First-principles data

## zincblende cadmium(II) telluride, Au_Cd defect
HSE06 hybrid DFT results
remark: a further charge may be stable
max. stable charge state q: 0.00 e
lowest stable defect charge state: -1 e

## zirconium monosilicide (Cmcm, No. 63), V_Zr defect
RPBE results
remark: the same calculation in r2SCAN missed its lab check on diffusion in compounds; a lower path may exist
a-axis diffusion barrier: 3.17 eV
diffusion activation energy Q along the a axis, defect formation plus migration, stoichiometric composition at 300 °C: 5.27 eV
activation energy for migration along [010]: 4.49 eV
activation energy for diffusion along b (formation + migration), stoichiometric crystal at 300 °C: 6.59 eV
activation energy for migration along [001]: 3.17 eV
activation energy for diffusion along c (formation + migration), stoichiometric crystal at 300 °C: 5.27 eV

## zirconium mononitride (Fm-3m, No. 225), C randomly substituted for N, mean over directions with stationary atoms, defect-to-lattice-site ratio 12.0:100, or 24% of the nitrogen positions
r2SCAN + Kubo-Greenwood on PBEsol geometries results
remark: not checked against measurements
residual electrical resistivity: 7.4 μΩ cm
residual electrical resistivity normalized by defect concentration: 0.62 μΩ cm per % of sites

## La4Al5Br2 (Cmmm), r2SCAN structure, axes c < a < b
r2SCAN + SOC + Boltzmann transport with a constant mean free path results
remark: the same calculation in r2SCAN missed its lab check; so anisotropic that a polycrystal's value can lie far from the mean
apparent carrier density 1/(e·abs(⟨R_H⟩)) at 295 K: 0.806 ×10²² cm⁻³
295 K Hall mobility per nm of MFP: 1.58 cm²/(V s)

## β-gallia (C2/m, No. 12), nearest-neighbor Al_Ga–V_Ga pair, in the lowest-energy configuration along its migration path
r2SCAN meta-GGA results
remark: depends on the cell's size; a rival form or path lies close; not checked against measurements
lowest principal value of the force dipole tensor at defect charge q = -3, Fermi level at the top of the valence band (positive when it dilates the crystal): -10.4 eV
intermediate principal value of the elastic dipole tensor (positive = expansive) for charge state -3, Fermi level at the VBM: 4.9 eV
largest elastic dipole eigenvalue at charge -3, Fermi energy at the valence-band maximum (positive if the lattice expands): 7.0 eV

## bare Mo(110), ordered monolayer of the thiol C2H6S (R-SH → RS* + ½ H2, R = ethyl), 4.77 molecules per nm², 1 per cell
r2SCAN+rVV10 on rev-vdW-DF2 geometries results
remark: not checked against measurements
SAM formation energy per molecule vs the unfunctionalized surface and gas-phase precursor (negative if exothermic): -2.74 eV
work function Φ of the uncoated substrate: 4.76 eV

## wurtzite Al0.75Sc0.25N alloyed with Gd at 16.7% of the cation sites, zero stress, one Al28Sc12Gd8N48 special quasirandom structure (SQS)
r2SCAN+rVV10 results
clamped static relative permittivity perpendicular to the c axis: 10.56
low-frequency dielectric constant for E ∥ c, clamped cell: 14.29

## gas-phase ion-pair formation e⁻ + CuCp(py) → CuCp⁻ + pyridine⁺ + e⁻, py: pyridine
r2SCAN-D4//ωB97X-D3(BJ) results
remark: not checked against measurements; a structure keeps a stray imaginary mode
0 K thermochemical threshold energy: 9.72 eV